DFT results

1. a-GaZnO (Ga:Zn = 1:1), Ga atom (bonded to 4 O; 2.86 Å from the defect) at an O vacancy with one H 2.5 Å away (charge -1; as H on metal; the missing O was bonded to 1 Ga and 2 Zn; the metals nearest to the vacant site are Ga at 1.6 Å, Zn at 1.7 Å, Zn at 2.2 Å, Ga at 2.9 Å and Ga at 3.3 Å): LAK on r2SCAN geometries (remark: such values missed their lab check; a learned potential made the glass; metals trap two of the electrons; the sign means little, as η is near 1) ⁷¹Ga quadrupolar coupling constant C_Q 22.2 MHz
2. a-GaZnO (Ga:Zn = 5:1), Ga atom (bonded to 5 O; 3.49 Å from the defect) at an O vacancy holding one H (charge +1; as H on metal; the missing O was bonded to 3 Ga and 1 Zn; nearest metals Ga at 1.7 Å, Ga at 2.1 Å, Ga at 2.3 Å, Zn at 2.8 Å and Ga at 3.5 Å): r²SCAN (remark: such values missed their lab check; a learned potential made the glass) ⁷¹Ga quadrupolar coupling constant C_Q -12.7 MHz, electric-field-gradient (EFG) asymmetry η 0.41
3. a-InGaZnO (In:Ga:Zn = 2:3:1), Ga atom (bonded to 5 O; 2.57 Å from the defect) at an O vacancy (charge +2; the missing O was bonded to 2 In and 2 Ga; nearest metals Ga at 2.4 Å, In at 2.5 Å, Ga at 2.6 Å, In at 2.9 Å and In at 3.6 Å): HSE06 on r2SCAN geometries (remark: such values missed their lab check; a learned potential made the glass) ⁷¹Ga quadrupolar coupling constant C_Q 24.1 MHz
4. a-GaZnO (Ga:Zn = 2:1), Ga atom (bonded to 4 O; 3.99 Å from the defect) at interstitial H (charge -1; as H on metal; nearest metals Ga at 1.6 Å, Zn at 1.8 Å, Ga at 3.0 Å, Ga at 3.1 Å and Ga at 3.2 Å): r²SCAN (remark: such values missed their lab check; a learned potential made the glass; usually not the lowest form at this charge; includes a lasting rearrangement of the glass) ⁷¹Ga quadrupolar coupling constant C_Q -19.0 MHz, electric-field-gradient (EFG) asymmetry η 0.27